First-principles data

- low-density amorphous InGaZnO4 (4.75 g/cm³), O atom (bonded to 1 In, 1 Ga and 1 Zn; 3.33 Å from the defect) at an O vacancy (charge +2; the missing O was bonded to 2 In and 1 Ga; nearest metals Ga at 2.0 Å, In at 2.4 Å, Zn at 2.8 Å, Ga at 2.8 Å and In at 2.8 Å): DFT-r2SCAN (remark: such values missed their lab check; a learned potential made the glass; includes a lasting rearrangement of the glass) ¹⁷O quadrupole coupling C_Q (eQV_zz/h) 4.59 MHz, electric-field-gradient (EFG) asymmetry η 0.55